Crystal, Symmetry, Functional, Bulk modulus K [GPa], expt.
rock-salt HfN, -, AM05, 290, bulk modulus 306 GPa (rock salt)
LiNa2CuS2, P-6m2, DFT (PBEsol), 43, -